Computed values

With HSE06 on r²SCAN+rVV10 geometries, we obtain for t-phase Hf$_{0.5}$Zr$_{0.5}$O$_2$ (space group P42/nmc) (+1% biaxial strain relative to the polar phase's (011) plane, lowest-energy orientation for this phase, one Hf$_{16}$Zr$_{16}$O$_{64}$ SQS cell) (remark: not checked against measurements) a calculated VBM–CBM gap of 5.97 eV.